Computed values

| Formula | Case | Functional | Remark | Fermi-level-referenced O 1s binding energy (calibrated with one measured line) [eV] |
|---|---|---|---|---|
| monoclinic HfO2(010) between Mo(110) electrodes with 5.6 more O per nm² | O atom (bonded to 1 Hf at 1.97 Å and 2 Mo at 1.98 to 2.08 Å; 3.0 Å from the defect's centre; 1.3 Å outside the electrode's outer plane) at interstitial O (3.8 Å into the monoclinic HfO2(010) from the electrode's outer plane) in a stack | LAK ΔSCF on r2SCAN geometries | atoms' shifts narrowly missed their lab check; one small model of the interface; includes a wider rearrangement of the stack; atoms move off their sites; the oxide's binding energies are probably too high | 530.33 |